We ran r2SCAN+D3(BJ)-ATM on the (010) MgRhSi2 surface (Cmcm, #63) (d_slab = 17.9 Å) and found that its D(E) averaged from about 0.2 eV below to about 0.2 eV above E_F is 0.225 states/eV per atom.
We ran r2SCAN on the (110) ScAuZnAl surface (F-43m, #216) (d_slab = 11.4 Å) and found that its D(E) averaged from about 0.2 eV below to about 0.2 eV above E_F is 0.374 states/eV per atom.
When a (0001) thin film of Fe2Co2Ge (thickness t ≈ 12 Å (ordered-cell indices), Ni substitution at the outermost Fe sites) is calculated with LDA, the D(E) averaged from about 0.2 eV below to about 0.2 eV above E_F is 0.989 states/eV per atom, the DOS spin polarization near E_F is -42.61 % and the largest on-site spin moment is 2.280 μB.
When the (11-20) Y3AsS2 surface (P-3m1, #164) (d_slab = 3.9 Å) is calculated with r2SCAN+SOC (remark: doubtful), the D(E) averaged from about 0.2 eV below to about 0.2 eV above E_F is 0.682 states/eV per atom.
When the (010) La2PtSi2 surface (C2/m, #12) (d_slab = 4.3 Å) is calculated with HSE03, the D(E) averaged from about 0.2 eV below to about 0.2 eV above E_F is 0.652 states/eV per atom.
We ran HSE06 on the (110) Rh3Pd surface (P4/mmm, #123) (d_slab = 7.6 Å) (remark: doubtful) and found that its D(E) averaged from about 0.2 eV below to about 0.2 eV above E_F is 1.205 states/eV per atom.
When the (100) Ru3Co3Ni2Al4 surface (P2/m, #10) (d_slab = 18.2 Å) is calculated with r2SCAN, the D(E) averaged from about 0.2 eV below to about 0.2 eV above E_F is 0.768 states/eV per atom, the DOS spin polarization near E_F is -14.15 % and the largest on-site spin moment is 1.631 μB.
When the (010) Ti3Ir2NiInAl2 surface (Amm2, #38) (d_slab = 18.7 Å) is calculated with HSE12s, the D(E) averaged from about 0.2 eV below to about 0.2 eV above E_F is 0.373 states/eV per atom.
When the (101) HfTa2Ge2 surface (P4/mbm, #127) (d_slab = 12.5 Å) is calculated with HSE06, the D(E) averaged from about 0.2 eV below to about 0.2 eV above E_F is 0.321 states/eV per atom.
When a sheet of AgBrCl (P21/m) (1 layer) is calculated with HSE06+D3(BJ), the D(E) averaged from about 0.2 eV below to about 0.2 eV above E_F is 0.871 states/eV per atom.
We ran r2SCAN+SOC on MgHfCuZn (F-43m, #216) and found that its D(E) averaged from about 0.2 eV below to about 0.2 eV above E_F is 0.373 states/eV per atom and its average Fermi velocity is 6.678 10⁵ m/s.
When the (11-20) Hf2S surface (P-3m1, #164) (d_slab = 10.3 Å) is calculated with optB88-vdW, the D(E) averaged from about 0.2 eV below to about 0.2 eV above E_F is 0.610 states/eV per atom.
When the (110) L21 DyAu2In surface (d_slab = 4.9 Å) is calculated with PBEsol (remark: doubtful), the D(E) averaged from about 0.2 eV below to about 0.2 eV above E_F is 1.962 states/eV per atom.
We ran PBEsol on the (110) CrMn2Si surface (P4/mmm, #123) (d_slab = 3.9 Å) (remark: doubtful: the average over energy may be far from the value at the Fermi level itself, and can even change the other way) and found that its D(E) averaged from about 0.2 eV below to about 0.2 eV above E_F is 0.736 states/eV per atom.
When the (0001) Ca2Pd6Sn surface (P-3m1, #164) (d_slab = 11.9 Å) is calculated with LDA, the D(E) averaged from about 0.2 eV below to about 0.2 eV above E_F is 0.308 states/eV per atom.
We ran r2SCAN+rVV10 on La4RuZn2 (C2/m) and found that its D(E) averaged from about 0.2 eV below to about 0.2 eV above E_F is 0.829 states/eV per atom.
When Sc2FeAg (P4/mmm, #123) is calculated with WC, the D(E) averaged from about 0.2 eV below to about 0.2 eV above E_F is 0.555 states/eV per atom and the average Fermi velocity is 4.335 10⁵ m/s.
When the (010) Ba2LaO3 surface (Immm, #71) (d_slab = 10.6 Å) is calculated with PBEsol, the D(E) averaged from about 0.2 eV below to about 0.2 eV above E_F is 0.393 states/eV per atom.
We ran rev-vdW-DF2 on La5As4Bi (I4/mmm, #139) and found that its D(E) averaged from about 0.2 eV below to about 0.2 eV above E_F is 0.099 states/eV per atom.
We ran LDA on the (110) surface of Sr2MgZn (P4/mmm) (8.2 Å film) (remark: doubtful) and found that its D(E) averaged from about 0.2 eV below to about 0.2 eV above E_F is 1.048 states/eV per atom.
When the (100) Ir2Pt surface (I4/mmm, #139) (d_slab = 5.5 Å) is calculated with optB88-vdW, the D(E) averaged from about 0.2 eV below to about 0.2 eV above E_F is 1.649 states/eV per atom.
When a (100) thin film of ZrPd2Cu (t_film ≈ 8 Å, surface ∥ parent {110}_tet, Au replacing the outermost Cu) is calculated with HSE06, the D(E) averaged from about 0.2 eV below to about 0.2 eV above E_F is 0.651 states/eV per atom.
We ran r2SCAN+D3(BJ)-ATM on the (110) Ti2Rh surface (I4/mmm, #139) (d_slab = 10.7 Å) and found that its D(E) averaged from about 0.2 eV below to about 0.2 eV above E_F is 0.938 states/eV per atom.
When the (110) MgLaYAg surface (P4mm, #99) (d_slab = 7.9 Å) is calculated with PBEsol, the D(E) averaged from about 0.2 eV below to about 0.2 eV above E_F is 1.209 states/eV per atom.
When a (0001) thin film of Cr3N2 (thickness ~7 Å, C replacing the outermost N atoms) is calculated with r2SCAN, the D(E) averaged from about 0.2 eV below to about 0.2 eV above E_F is 0.912 states/eV per atom.
When the (001) surface of Fe5Co6Si (Immm) (17.7 Å film) is calculated with HSE06, the D(E) averaged from about 0.2 eV below to about 0.2 eV above E_F is 0.157 states/eV per atom, the DOS spin polarization near E_F is 62.20 % and the largest on-site spin moment is 3.436 μB.
We ran HSE06 on a (010) thin film of TiSiO4 (thickness t ≈ 9 Å (ordered-cell indices), Se substitution at the outermost O sites) (remark: doubtful: the run may have ended in a false, metastable or unconverged electronic or spin state) and found that its D(E) averaged from about 0.2 eV below to about 0.2 eV above E_F is 0.120 states/eV per atom, its DOS spin polarization near E_F is 52.30 % and its largest on-site spin moment is 0.657 μB.
We ran r2SCAN on the (100) YNiZn3 surface (P21/m, #11) (d_slab = 12.1 Å) and found that its D(E) averaged from about 0.2 eV below to about 0.2 eV above E_F is 0.580 states/eV per atom.
When the (001) Zr3NbN3 surface (Cmcm, #63) (d_slab = 6.9 Å) is calculated with r2SCAN, the D(E) averaged from about 0.2 eV below to about 0.2 eV above E_F is 0.546 states/eV per atom.
When the (10-10) D019 Fe3Ga surface (d_slab = 8.8 Å) is calculated with HSE06, the D(E) averaged from about 0.2 eV below to about 0.2 eV above E_F is 0.276 states/eV per atom, the DOS spin polarization near E_F is -20.82 % and the largest on-site spin moment is 3.053 μB.
When a (10-11) thin film of Ta2W3Mo2 (thickness t ≈ 11 Å (ordered-cell indices), Ti substitution at the outermost Ta sites) is calculated with LDA, the D(E) averaged from about 0.2 eV below to about 0.2 eV above E_F is 0.773 states/eV per atom.
When PtB (I4/mmm, #139) is calculated with HISS+SOC, the D(E) averaged from about 0.2 eV below to about 0.2 eV above E_F is 0.071 states/eV per atom.